{"compound": "three-Si-backbonded C dangling bond plus NH2 near the interface between SiO2 and the polar faces of 4H-SiC", "system": "interface 2 (SiO2 on the carbon face, (000-1), of 4H-SiC), 1.0 Å into the 4H-SiC", "method": "HISS", "remark": "one site in one model; shallow levels aren't counted; a lower structure may be missing; its depth differs with its charge", "stable charge with the Fermi level at the VBM of 4H-SiC [e]": 1, "stable charge with the Fermi level at the CBM of 4H-SiC [e]": 0.00}
{"compound": "O interstitial near the Al2O3/4H-SiC(0001) interface", "system": "4H-SiC (000-1) C-face/Al2O3, interface 2, 5.0 Å into the 4H-SiC, charge +2 bonded to 1 C and 2 Si, charge -2 bonded to 3 Si", "method": "DFT (r2SCAN)", "remark": "one site in one model; shallow levels aren't counted; involves a charge that breaks a bond of the interface's own", "stable charge with the Fermi level at the VBM of 4H-SiC [e]": 0.00, "stable charge with the Fermi level at the CBM of 4H-SiC [e]": -1}